Calculated properties

hafnon (hafnium silicate), neutral silicon-on-hafnium antisite, pure-element reservoirs, 36-atom supercell by LDA (remark: doubtful: it includes the strain energy of another functional's geometry) -> ΔE_f 7.12 eV
Cd2SSe (P3m1), chlorine atom occupying a sulfur lattice site, 1 out of 9 by SevenNet-l3i5 (machine-learned potential) -> energy of substitution -0.47 eV